Simulation summary

Q: What does PBEsol on HSE06 geometries give for the point defect P_O in monoclinic hafnium dioxide (charge +2, spin 1/2, on the O site with 3 Hf at a mean 2.08 Å, about C1 symmetry, nucleus: O with 3 Hf at 2.03 to 2.14 Å, 2.66 Å from the atom with the most spin) (remark: this charge is never the stable one)?
A: The ¹⁷O Fermi contact term is -9.81 MHz, the anisotropic ¹⁷O hyperfine coupling constant b (A∥ = a + 2b) is -6.05 MHz, the ¹⁷O C_Q is -0.66 MHz and the net spin within the atom's Voronoi cell is 0.040 electrons.

Q: What does HSE give for the point defect Cu_i in alpha-quartz silicon(IV) oxide [P3_221] (charge 0, spin 1/2, about C2 symmetry, nucleus: O with 2 Si at 1.62 Å, 4.57 Å from the atom with the most spin, mean of 2 alike) (remark: this charge is never the stable one)?
A: The ¹⁷O Fermi contact term is -4.89 MHz, the anisotropic ¹⁷O hyperfine coupling constant b (A∥ = a + 2b) is -1.17 MHz, the ¹⁷O C_Q is -4.95 MHz, the η_Q is 0.31, the net spin within the atom's Voronoi cell is 0.007 electrons and the l = 0 projected spin population in the atom's PAW sphere is 0.001 electrons.